Q: What does r2SCAN give for the (031) surface of Ni2Pt (Immm)?
A: The vacuum work function is 4.93 eV.